DFT results

We ran r²SCAN+rVV10 on the Pm-3m YZn(100)/I4/mmm K2HgO2(001) interface (remark: this method failed a lab check: work of separation) and found that its work of separation is 2.21 J/m². When MnSi on an AlGaN2(0001) substrate is calculated with r²SCAN with HSE06 band edges (remark: this method failed its lab check), the electron barrier is 1.83 eV and the hole barrier is 2.35 eV. When monolayer antimonene in contact with Pd(111) is calculated with r²SCAN+rVV10 with HSE06 band edges (remark: this method failed a lab check: a barrier's change between two contacts, against spectra), the electron barrier is 1.008 eV and the hole barrier is 0.461 eV. When Hf_Si at the SiO2/4H-SiC(0001) interface (1.74×10¹⁴ per cm²) is calculated with r²SCAN (remark: a nearly equal site gives another shift; includes band bending; an idealized interface; this method failed its lab check), the potential step from the dopant (rise of SiO2's bands against SiC's) is -0.65 eV. We ran r²SCAN on HfC on an AlSb(001) substrate and found that its interface energy is 1.52 J/m². We ran r²SCAN on Rh2P on a 4H-SiC(000-1) substrate and found that its interface energy is 1.42 J/m². We ran r²SCAN+rVV10 on Immm Rb2PtS2(001) on Pnma Ca2Ge(001) and found that its work of separation is 0.46 J/m², its shortest distance across is 2.76 Å and its interface dipole is -2.07 eV. When ScIn3 on a CdZnTe2(001) substrate is calculated with r²SCAN with HSE06 band edges (remark: this method failed its lab check), the electron barrier is 0.40 eV and the hole barrier is 1.07 eV. When F-43m AlSb(110) grown on P-4m2 InGaSb2(112) [zincblende (110)] is calculated with HSE06 (remark: not checked against measurements), the valence offset (film less substrate) is -0.57 eV and the conduction offset (film less substrate) is 0.87 eV. We ran r²SCAN+rVV10 with HSE06 band edges on F-43m SiC(110) on F-43m CdSe(110) and found that its valence offset (film less substrate) is 0.01 eV and its conduction offset (film less substrate) is 0.84 eV. When I4/mmm Pt2Si(112) on P-4m2 AlGaAs2(100) [zincblende (110)] is calculated with r²SCAN+rVV10 (remark: this method failed a lab check: work of separation), the work of separation is 1.94 J/m². We ran a dielectric-dependent hybrid with spin–orbit coupling on a BaZrO3/PbZrO3 heterostructure grown on LaInO3(001) (remark: this method failed a lab check: barrier for electrons) and found that its electron barrier from the first layer into the second is -0.627 eV. We ran r²SCAN+rVV10 with HSE06 band edges on Cmcm CaAg(001)/I-42d CuInSe2(110) (remark: this method failed a lab check: a barrier's change between two metals on one substrate) and found that its electron barrier is -0.17 eV and its hole barrier is 0.92 eV. We ran r²SCAN with HSE06's opening on amorphous SiO2/largely crystalline HfO2 with an oxide layer of 75% Y and 25% Ta (remark: a learned potential made the glass) and found that its calculated slab gap is 4.962 eV. We ran HSE06 with spin–orbit coupling on a ZnCdS (31.25% Zn)/GaAsSb (6.25% Sb) heterostructure grown on GaAs(110) (remark: this method failed a lab check: barrier for electrons) and found that its electron barrier from the first layer into the second is 0.354 eV. We ran r²SCAN+rVV10 on the Fm-3m Co2MnSi(111)/P63/mmc MoTe2(0001) interface and found that its shortest distance across is 2.38 Å and its interface dipole is -0.12 eV. When Sn(100)/zircon-type YVO4(100) is calculated with r²SCAN+rVV10 with HSE06 band edges, the electron barrier is 0.30 eV. When the interface between largely disordered NbNi and Al2O3, interfacial oxygen 2 nm⁻² is calculated with r²SCAN (remark: a learned potential made the glass; this method failed its lab check), the effective work function is 3.720 eV. We ran dielectric-dependent PBE0 on amorphous Ta0.8Nd0.2O2.3 on 4H-SiC (remark: a learned potential made the glass; 4f levels left out) and found that its calculated insulator gap is 5.635 eV. When a KNbO3/Ca0.5Pb0.5ZrO3 heterostructure grown on SrZr0.75Sn0.25O3(001) is calculated with a dielectric-dependent hybrid with spin–orbit coupling, the hole barrier from the first layer into the second is -0.595 eV, the calculated first layer's gap is 2.705 eV and the calculated second layer's gap is 4.353 eV. We ran r²SCAN+rVV10 on the P4/mmm TiAlN2(001) [rock salt (100)]/Pnnm InS(100) interface and found that its shortest distance across is 2.36 Å and its interface dipole is -4.25 eV. We ran r²SCAN+rVV10 on the Pm-3n Nb3Pt(100)/Pm-3n W(100) interface and found that its work of separation is 6.75 J/m², its shortest distance across is 2.56 Å and its contact potential is -1.37 eV. We ran r²SCAN+rVV10 on the P-31m InSiTe3(0001)/R-3m NaHoS2(0001) interface and found that its work of separation is 0.31 J/m², its shortest distance across is 3.29 Å and its interface dipole is 1.08 eV. We ran r²SCAN+rVV10 with HSE06 band edges on F-43m InSb(100) grown on Cmce Ta3I7(001) and found that its valence offset (film less substrate) is 1.09 eV and its conduction offset (film less substrate) is -0.06 eV.